Q: What does optB88-vdW//r²SCAN+rVV10 give for the reaction CH3O3S* + H2 → MeSO3H + H* at a full inhibitor layer of methanesulfonic acid (bound by MeSO3H → CH3SO3* + ½ H2; 5.7 per nm²) on clean Ru(0001) surface (1.57 nm² cell) (remark: r2SCAN+rVV10 missed its lab check on layers' densities and losses; the reference surface relaxed to a lower form)?
A: The energy of the adsorbed products relative to the separated reactants is 0.77 eV, the ΔE_rxn (separated reactants → separated products) is 1.88 eV and the by-product desorption energy is 1.12 eV.

Task: estimate the optB88-vdW//rev-vdW-DF2 result for the N2_ad → 2 N_ad step on the Si-terminated PtSi(011) slab (bulk cell with b < a < c) (remark: not checked against measurements; the surface itself rearranges).
Answer: energy of reaction with all species adsorbed separately 1.36 eV